DFT results

r²SCAN+rVV10 run on nickel monosilicide (111)/hexagonal molybdenum ditelluride (0001) interface finished: closest atomic contact across the interface = 2.40 Å, interface dipole = 0.23 eV
r²SCAN+rVV10 run on titanium digermanide (010)/barium hydride chloride (001) interface finished: closest atomic contact across the interface = 2.61 Å, interface dipole = 0.76 eV
r²SCAN+rVV10 run on Cmc21 MoP2(010) on P43212 ZnP2(001) finished: closest atomic contact across the interface = 2.29 Å, interface dipole = 0.32 eV
r²SCAN+rVV10 run on niobium pentoxide (111)/silica (110) [I-42d] interface finished: closest atomic contact across the interface = 1.65 Å
r²SCAN+rVV10 run on dihafnium sulfide (0001)/hexagonal copper aluminum oxide (10-10) interface finished: closest atomic contact across the interface = 2.10 Å, interface dipole = 0.74 eV
r²SCAN+rVV10 run on ThIr5 (10-10)/MgAs4 (101) interface finished: closest atomic contact across the interface = 2.36 Å, interface dipole = 1.00 eV
r²SCAN+rVV10 run on zirconium (10-10)/Ba4As2O (001) interface finished: closest atomic contact across the interface = 2.75 Å, interface dipole = 1.57 eV
r²SCAN+rVV10 run on hafnium (0001)/lanthanum yttrium oxide (100) interface finished: closest atomic contact across the interface = 2.02 Å, interface dipole = 2.77 eV
r²SCAN+rVV10 run on ThGe (100)/magnesium sulfide (100) interface finished: closest atomic contact across the interface = 3.00 Å, interface dipole = 0.35 eV
r²SCAN+rVV10 run on LiPd (10-10)/lanthanum yttrium oxide (100) interface finished: closest atomic contact across the interface = 1.95 Å, interface dipole = 1.48 eV
r²SCAN+rVV10 run on P63/mmc Zn(0001) on P63mc GaN(10-10) finished: closest atomic contact across the interface = 1.96 Å, interface dipole = -0.12 eV
r²SCAN+rVV10 run on PtAl (100)/rhombohedral gallium oxide (10-11) interface finished: closest atomic contact across the interface = 1.80 Å, interface dipole = -0.49 eV
r²SCAN+rVV10 run on NbRu (101)/strontium titanate (110) interface finished: closest atomic contact across the interface = 1.91 Å, interface dipole = 0.39 eV
r²SCAN+rVV10 run on zirconium monotelluride (10-11)/rhombohedral gallium oxide (10-11) interface finished: closest atomic contact across the interface = 1.92 Å, interface dipole = -1.58 eV
r²SCAN+rVV10 run on P63/mmc V2AlC(0001) on Fm-3m AgCl(111) finished: closest atomic contact across the interface = 2.37 Å, interface dipole = 0.07 eV
r²SCAN+rVV10 run on Fm-3m MgO(100) on Fd-3m Si(100) finished: closest atomic contact across the interface = 1.76 Å, interface dipole = -2.59 eV
r²SCAN+rVV10 run on Ti6O (10-11)/silicon carbide (110) [F-43m] interface finished: closest atomic contact across the interface = 2.02 Å, interface dipole = -1.13 eV
r²SCAN+rVV10 run on indium (001)/calcium metaantimonate (10-12) interface finished: closest atomic contact across the interface = 2.10 Å, interface dipole = -0.37 eV
r²SCAN+rVV10 run on arsenic (0001)/AlGaAs2 (100) [zincblende (110)] interface finished: closest atomic contact across the interface = 2.52 Å, interface dipole = 0.03 eV
r²SCAN+rVV10 run on C2/m As2Te3(001) on P-4m2 Si3Ge(110) [diamond structure (100)] finished: closest atomic contact across the interface = 2.41 Å, interface dipole = 0.45 eV
r²SCAN+rVV10 run on PtTe (0001)/cuprous oxide (111) interface finished: closest atomic contact across the interface = 2.51 Å, interface dipole = -0.08 eV
r²SCAN+rVV10 run on Pm-3m TlBr(100) on P-43m Cu3TaS4(100) finished: closest atomic contact across the interface = 2.36 Å
r²SCAN+rVV10 run on zirconium nitride (100)/rhombohedral molybdenum disulfide (0001) interface finished: closest atomic contact across the interface = 2.80 Å, interface dipole = -2.52 eV
r²SCAN+rVV10 run on zinc (0001)/sodium antimonide (0001) interface finished: closest atomic contact across the interface = 2.87 Å, interface dipole = 1.94 eV